Calculated properties

β-Si3N4 [P63/m], Re on Si's site by r²SCAN with HSE06 band edges (remark: spin-orbit coupling matters here, and is left out; less sure for a partly filled d or f shell; an unsure finite-size correction; the host's gap may be too narrow) -> (3-/-) CTL below the CBM 1.46 eV, (4-/3-) CTL below the CBM 0.53 eV
an O vacancy in amorphous In-W-Zn oxide (In:W:Zn = 3:1:2), mean over sites by HISS (remark: a learned potential made the glass; not checked against measurements; single trapped electrons weren't searched, and may be lower in hybrids; some of its traps are shallow in r2SCAN, and may ionise in a larger cell; at some sites another trap is over 1 eV lower) -> (0/2+) CTL below the CBM 0.55 eV, trap depth below E_C of the (+2/0) level, after any downhill migration hop in each charge state 0.46 eV
interstitial H in amorphous In-W oxide (In:W = 14:1), 156-atom sample no. 6 by HISS (remark: a learned potential made the glass; not checked against measurements) -> (+1/-1) transition level below the conduction band minimum (most stable site for each charge state, hydride only for charge -1) -0.92 eV, energy separation E_C − E_T for the +1/-1 transition between the lowest-energy sites of the two charge states -0.72 eV
molybdenum on the nitrogen site in freestanding monolayer h-BN by rev-vdW-DF2 (remark: the conduction band edge is a weakly bound state; such values missed their lab check) -> (0/+) CTL below the CBM 4.17 eV, (-/0) CTL below the CBM 1.02 eV
H_i defect in amorphous In-Sn-Zn oxide, cation ratio In:Sn:Zn = 4:1:1, average over samples by HISS (remark: a learned potential made the glass; not checked against measurements) -> (+1/-1) transition level below the conduction band minimum (most stable site for each charge state, hydride only for charge -1) -0.99 eV
O vacancy occupied by a single H atom in amorphous In-Ga-Sn-O (In:Ga:Sn = 1:1:1), averaged across sites by HSE06 (remark: a learned potential made the glass; not checked against measurements; the RPA puts such levels lower in energy; some of its traps are shallow in r2SCAN, and may ionise in a larger cell; at some sites another trap is over 1 eV lower) -> (-/+) CTL below the CBM -0.74 eV, trap depth below E_C of the (+1/-1) level, after any downhill migration hop in each charge state -0.88 eV
interstitial H in amorphous In-Ga-Sn oxide (In:Ga:Sn = 4:1:1), 155-atom sample no. 2 by DD-PBE0 (remark: a learned potential made the glass; not checked against measurements) -> (+1/-1) transition level below the conduction band minimum (most stable site for each charge state, hydride only for charge -1) -0.80 eV, energy separation E_C − E_T for the +1/-1 transition between the lowest-energy sites of the two charge states -0.20 eV
Pb2ZrTiO6 [R3m], H on O's site, on the 9b site with 1 Ti + 1 Zr neighbours at a mean 2.05 Å by HSE06 (remark: a charge may not be stable; the carriers may be the host's own; the host's gap is unsure; this method missed its lab check) -> (-/0) CTL below the CBM 0.10 eV